Task: estimate the binary-encounter-Bethe (BEB) theory on Hartree-Fock orbitals with an ωB97M-V threshold result for gaseous LaCl3(PMe3) (name: trichloro(trimethylphosphine)lanthanum) (remark: not checked against measurements).
Answer: electron-impact ionisation rate coefficient for Maxwellian electrons at kT = 2 eV 5.7e-16 m³/s, electron-impact ionisation rate coefficient for Maxwellian electrons at kT = 3 eV 5.1e-15 m³/s, electron-impact ionisation rate coefficient for Maxwellian electrons at kT = 5 eV 3.5e-14 m³/s and electron-impact ionisation rate coefficient for Maxwellian electrons at kT = 10 eV 1.8e-13 m³/s

Q: What does binary-encounter-Bethe (BEB) theory on Hartree-Fock orbitals with an ωB97M-V threshold give for gaseous Cu(acac)(PMe3) (name: (acetylacetonato)(trimethylphosphine)copper) (remark: not checked against measurements; its ionization threshold is unsure)?
A: The electron-impact ionisation rate coefficient for Maxwellian electrons at kT = 2 eV is 8.5e-16 m³/s, the electron-impact ionisation rate coefficient for Maxwellian electrons at kT = 3 eV is 5.4e-15 m³/s, the electron-impact ionisation rate coefficient for Maxwellian electrons at kT = 5 eV is 3.3e-14 m³/s and the electron-impact ionisation rate coefficient for Maxwellian electrons at kT = 10 eV is 1.7e-13 m³/s.

Q: What does binary-encounter-Bethe (BEB) theory on Hartree-Fock orbitals with an ωB97M-V threshold give for gaseous ScH(NMe2)2 (name: bis(dimethylamido)hydridoscandium) (remark: not checked against measurements)?
A: The electron-impact ionisation rate coefficient for Maxwellian electrons at kT = 2 eV is 8e-16 m³/s, the electron-impact ionisation rate coefficient for Maxwellian electrons at kT = 3 eV is 5.2e-15 m³/s, the electron-impact ionisation rate coefficient for Maxwellian electrons at kT = 5 eV is 3e-14 m³/s and the electron-impact ionisation rate coefficient for Maxwellian electrons at kT = 10 eV is 1.4e-13 m³/s.

Task: estimate the binary-encounter-Bethe (BEB) theory on G0W0 levels//ωB97X-D3(BJ) result for gaseous NiCl2(py) (name: dichloro(pyridine)nickel) (remark: not checked against measurements).
Answer: electron-impact ionisation rate coefficient for Maxwellian electrons at kT = 2 eV 4.9e-16 m³/s, electron-impact ionisation rate coefficient for Maxwellian electrons at kT = 3 eV 4.2e-15 m³/s, electron-impact ionisation rate coefficient for Maxwellian electrons at kT = 5 eV 2.8e-14 m³/s and electron-impact ionisation rate coefficient for Maxwellian electrons at kT = 10 eV 1.5e-13 m³/s

Task: estimate the binary-encounter-Bethe (BEB) theory on G0W0 levels//ωB97X-D3(BJ) result for gaseous ZrCl2Br2 (name: dibromodichlorozirconium) (remark: not checked against measurements).
Answer: electron-impact ionisation rate coefficient for Maxwellian electrons at kT = 2 eV 4e-16 m³/s, electron-impact ionisation rate coefficient for Maxwellian electrons at kT = 3 eV 3.9e-15 m³/s, electron-impact ionisation rate coefficient for Maxwellian electrons at kT = 5 eV 2.8e-14 m³/s and electron-impact ionisation rate coefficient for Maxwellian electrons at kT = 10 eV 1.4e-13 m³/s

Q: What does binary-encounter-Bethe (BEB) theory on G0W0 levels//ωB97X-D3(BJ) give for gaseous TiCp(OMe)2 (name: (cyclopentadienyl)dimethoxotitanium) (remark: not checked against measurements)?
A: The electron-impact ionisation rate coefficient for Maxwellian electrons at kT = 2 eV is 9.8e-16 m³/s, the electron-impact ionisation rate coefficient for Maxwellian electrons at kT = 3 eV is 6.5e-15 m³/s, the electron-impact ionisation rate coefficient for Maxwellian electrons at kT = 5 eV is 3.8e-14 m³/s and the electron-impact ionisation rate coefficient for Maxwellian electrons at kT = 10 eV is 1.8e-13 m³/s.

Q: What does binary-encounter-Bethe (BEB) theory on G0W0 levels//ωB97X-D3(BJ) give for gaseous GeCl2I (name: dichloroiodogermyl radical) (remark: not checked against measurements)?
A: The electron-impact ionisation rate coefficient for Maxwellian electrons at kT = 2 eV is 5.2e-16 m³/s, the electron-impact ionisation rate coefficient for Maxwellian electrons at kT = 3 eV is 4.2e-15 m³/s, the electron-impact ionisation rate coefficient for Maxwellian electrons at kT = 5 eV is 2.6e-14 m³/s and the electron-impact ionisation rate coefficient for Maxwellian electrons at kT = 10 eV is 1.3e-13 m³/s.

Task: estimate the binary-encounter-Bethe (BEB) theory on G0W0 levels//ωB97X-D3(BJ) result for gaseous S(NMe2)2 (name: bis(dimethylamido)sulfur) (remark: not checked against measurements).
Answer: electron-impact ionisation rate coefficient for Maxwellian electrons at kT = 2 eV 8e-16 m³/s, electron-impact ionisation rate coefficient for Maxwellian electrons at kT = 3 eV 5.4e-15 m³/s, electron-impact ionisation rate coefficient for Maxwellian electrons at kT = 5 eV 3.1e-14 m³/s and electron-impact ionisation rate coefficient for Maxwellian electrons at kT = 10 eV 1.5e-13 m³/s

Task: estimate the binary-encounter-Bethe (BEB) theory on G0W0 levels//ωB97X-D3(BJ) result for gaseous VCp2 (name: bis(cyclopentadienyl)vanadium) (remark: not checked against measurements).
Answer: electron-impact ionisation rate coefficient for Maxwellian electrons at kT = 2 eV 1.7e-15 m³/s, electron-impact ionisation rate coefficient for Maxwellian electrons at kT = 3 eV 9.9e-15 m³/s, electron-impact ionisation rate coefficient for Maxwellian electrons at kT = 5 eV 5e-14 m³/s and electron-impact ionisation rate coefficient for Maxwellian electrons at kT = 10 eV 2.2e-13 m³/s

Q: What does binary-encounter-Bethe (BEB) theory on Hartree-Fock orbitals with an ωB97M-V threshold give for gaseous IrMe2 (name: dimethyliridium) (remark: not checked against measurements)?
A: The electron-impact ionisation rate coefficient for Maxwellian electrons at kT = 2 eV is 6.3e-16 m³/s and the electron-impact ionisation rate coefficient for Maxwellian electrons at kT = 3 eV is 4.1e-15 m³/s.

Task: estimate the binary-encounter-Bethe (BEB) theory on G0W0 levels//ωB97X-D3(BJ) result for gaseous BCl(NH3) (name: amminechloroboron) (remark: not checked against measurements).
Answer: electron-impact ionisation rate coefficient for Maxwellian electrons at kT = 2 eV 9.3e-16 m³/s, electron-impact ionisation rate coefficient for Maxwellian electrons at kT = 3 eV 4.6e-15 m³/s, electron-impact ionisation rate coefficient for Maxwellian electrons at kT = 5 eV 2.1e-14 m³/s and electron-impact ionisation rate coefficient for Maxwellian electrons at kT = 10 eV 8.2e-14 m³/s

Q: What does binary-encounter-Bethe (BEB) theory on G0W0 levels//ωB97X-D3(BJ) give for gaseous (COF)2 (name: oxalyl fluoride) (remark: not checked against measurements)?
A: The electron-impact ionisation rate coefficient for Maxwellian electrons at kT = 2 eV is 2.6e-17 m³/s, the electron-impact ionisation rate coefficient for Maxwellian electrons at kT = 3 eV is 3.9e-16 m³/s, the electron-impact ionisation rate coefficient for Maxwellian electrons at kT = 5 eV is 4.2e-15 m³/s and the electron-impact ionisation rate coefficient for Maxwellian electrons at kT = 10 eV is 3.3e-14 m³/s.

Task: estimate the binary-encounter-Bethe (BEB) theory on Hartree-Fock orbitals with an ωB97M-V threshold result for gaseous Co(MeCp)(CO) (name: carbonyl(methylcyclopentadienyl)cobalt) (remark: not checked against measurements).
Answer: electron-impact ionisation rate coefficient for Maxwellian electrons at kT = 2 eV 8.8e-16 m³/s and electron-impact ionisation rate coefficient for Maxwellian electrons at kT = 3 eV 5.1e-15 m³/s

Q: What does binary-encounter-Bethe (BEB) theory on G0W0 levels//ωB97X-D3(BJ) give for gaseous SnH(NH2) (name: amidohydridotin) (remark: not checked against measurements)?
A: The electron-impact ionisation rate coefficient for Maxwellian electrons at kT = 2 eV is 5.6e-16 m³/s, the electron-impact ionisation rate coefficient for Maxwellian electrons at kT = 3 eV is 3.5e-15 m³/s, the electron-impact ionisation rate coefficient for Maxwellian electrons at kT = 5 eV is 1.8e-14 m³/s and the electron-impact ionisation rate coefficient for Maxwellian electrons at kT = 10 eV is 7.3e-14 m³/s.

Q: What does binary-encounter-Bethe (BEB) theory on G0W0 levels//ωB97X-D3(BJ) give for gaseous BiOCl (name: chlorooxobismuth) (remark: not checked against measurements)?
A: The electron-impact ionisation rate coefficient for Maxwellian electrons at kT = 2 eV is 2.8e-16 m³/s, the electron-impact ionisation rate coefficient for Maxwellian electrons at kT = 3 eV is 2.4e-15 m³/s, the electron-impact ionisation rate coefficient for Maxwellian electrons at kT = 5 eV is 1.5e-14 m³/s and the electron-impact ionisation rate coefficient for Maxwellian electrons at kT = 10 eV is 7.5e-14 m³/s.

Task: estimate the binary-encounter-Bethe (BEB) theory on Hartree-Fock orbitals with an ωB97M-V threshold result for gaseous Nb(NMe2)4 (name: tetrakis(dimethylamido)niobium) (remark: not checked against measurements).
Answer: electron-impact ionisation rate coefficient for Maxwellian electrons at kT = 2 eV 1.7e-15 m³/s, electron-impact ionisation rate coefficient for Maxwellian electrons at kT = 3 eV 9.4e-15 m³/s, electron-impact ionisation rate coefficient for Maxwellian electrons at kT = 5 eV 5.1e-14 m³/s and electron-impact ionisation rate coefficient for Maxwellian electrons at kT = 10 eV 2.5e-13 m³/s

Task: estimate the binary-encounter-Bethe (BEB) theory on G0W0 levels//ωB97X-D3(BJ) result for gaseous RuCpH(CO)2 (name: dicarbonyl(cyclopentadienyl)hydridoruthenium) (remark: not checked against measurements).
Answer: electron-impact ionisation rate coefficient for Maxwellian electrons at kT = 2 eV 8.4e-16 m³/s, electron-impact ionisation rate coefficient for Maxwellian electrons at kT = 3 eV 5.8e-15 m³/s, electron-impact ionisation rate coefficient for Maxwellian electrons at kT = 5 eV 3.4e-14 m³/s and electron-impact ionisation rate coefficient for Maxwellian electrons at kT = 10 eV 1.7e-13 m³/s

Task: estimate the binary-encounter-Bethe (BEB) theory on G0W0 levels//ωB97X-D3(BJ) result for gaseous ZnMe(SMe) (name: (methanethiolato)(methyl)zinc) (remark: not checked against measurements).
Answer: electron-impact ionisation rate coefficient for Maxwellian electrons at kT = 2 eV 5.5e-16 m³/s, electron-impact ionisation rate coefficient for Maxwellian electrons at kT = 3 eV 3.8e-15 m³/s, electron-impact ionisation rate coefficient for Maxwellian electrons at kT = 5 eV 2.2e-14 m³/s and electron-impact ionisation rate coefficient for Maxwellian electrons at kT = 10 eV 1e-13 m³/s

Task: estimate the binary-encounter-Bethe (BEB) theory on G0W0 levels//ωB97X-D3(BJ) result for gaseous TaCl5(NHMe2) (name: pentachloro(dimethylamine)tantalum) (remark: not checked against measurements).
Answer: electron-impact ionisation rate coefficient for Maxwellian electrons at kT = 2 eV 5.8e-16 m³/s, electron-impact ionisation rate coefficient for Maxwellian electrons at kT = 3 eV 5.6e-15 m³/s, electron-impact ionisation rate coefficient for Maxwellian electrons at kT = 5 eV 4e-14 m³/s and electron-impact ionisation rate coefficient for Maxwellian electrons at kT = 10 eV 2.1e-13 m³/s

Task: estimate the binary-encounter-Bethe (BEB) theory on G0W0 levels//ωB97X-D3(BJ) result for gaseous TeH(NMe2) (name: (dimethylamido)hydridotellurium) (remark: not checked against measurements).
Answer: electron-impact ionisation rate coefficient for Maxwellian electrons at kT = 2 eV 8.7e-16 m³/s, electron-impact ionisation rate coefficient for Maxwellian electrons at kT = 3 eV 5.3e-15 m³/s, electron-impact ionisation rate coefficient for Maxwellian electrons at kT = 5 eV 2.7e-14 m³/s and electron-impact ionisation rate coefficient for Maxwellian electrons at kT = 10 eV 1.2e-13 m³/s